O-deficient site (V_O) with added H close to the a-HfO2/a-In3GaZn2O8 interface, 1.2 Å into the amorphous In3GaZn2O8 from interface 1 | r2SCAN (remark: one site in one model; the defect moves or rebonds away from this site; a lower structure may be missing; the passivant doesn't stay bonded at the defect; not checked against measurements) | energy to release H to an interstitial site 6.3 Å into amorphous In3GaZn2O8, Fermi level at mid-gap of amorphous In3GaZn2O8: -1.49 eV | binding energy (positive if bound) relative to interstitial H 6.3 Å into the amorphous In3GaZn2O8, Fermi level at the CBM of amorphous In3GaZn2O8: -0.31 eV